DFT results

r2SCAN predicts that Sc on Ga's site next to interstitial N in wurtzite GaN [P63mc] (charge -1, C1 symmetry, local vibrational mode: the 5th highest of 5, in a phonon gap) (remark: the structure may be metastable in r2SCAN) has a fraction of the mode's kinetic energy on one N atom 1.45 Å from the defect N atom of 0.41, a fractional contribution of the defect's nitrogen atom to the kinetic energy of the mode of 0.27, a squared amplitude of the normalized mass-weighted eigenvector on a Ga atom 1.80 Å from the defect N of 0.11, a squared amplitude of the normalized mass-weighted eigenvector on a Ga atom close to the defect of 0.04 and an inclination to the c axis of the motion of the nitrogen atom in the defect of 13 °.